With PBEsol ΔSCF on r2SCAN geometries, we obtain for Se on As's site in zinc-blende AlAs [F-43m] (charge +1, atom: Al with 3 As at 2.44 Å and 1 Se at 2.55 Å, 2.6 Å from the defect) (remark: such values missed their lab check, which had only other elements; one k-point can split like atoms by about 0.3 eV) a change in aluminum 2p binding energy from its perfect-crystal value of 0.71 eV.
With LAK ΔSCF on r2SCAN geometries, we obtain for a Ga atom (neighbours O at 1.82, 1.83 and 1.85 Å; H at 1.58 Å; nearest metal Ga at 3.07 Å; 1.58 Å from the defect) at an O vacancy holding one H (charge +1; as H on metal; the missing O was bonded to 3 Ga; nearest metals Ga at 1.9 Å, Ga at 2.0 Å, Ga at 2.1 Å, Ga at 3.0 Å and Ga at 3.5 Å) in gallium zinc oxide (amorphous, 5 Ga per 1 Zn) (remark: not checked against measurements; a learned potential made the glass; without the cell's charged background, about 0.2 eV higher per unit of positive charge) a XPS chemical shift ΔE_b of the Ga 2p level relative to its mean in the defect-free film of -0.49 eV.
Calculations on the conversion of H2O + Hf(OH)3(OHfF2(OH)) to HfF2(OH)2 + Hf(OH)4 in water (undissociated solutes at 1 mol L⁻¹ in pure water, no explicit solvent molecules) with ωB97M-V/C-PCM//B3LYP-D4 (remark: checked against only a few measurements) yield a Gibbs free energy of reaction at 25 °C of -0.6 kJ/mol.
Calculations on one Fe adatom at the A step of Ir(111), the step with a square microfacet with transition-state theory on r2SCAN+rVV10 (remark: this method missed its lab check on barriers) yield a per-path rate constant for adatom hopping on the terrace at 25 °C of 1.7e+08 s⁻¹, a per-path rate constant for adatom hopping on the terrace at 100 °C of 1.2e+09 s⁻¹, a per-path rate constant for adatom hopping on the terrace at 250 °C of 1.1e+10 s⁻¹ and a per-path rate constant for adatom hopping on the terrace at 400 °C of 4e+10 s⁻¹.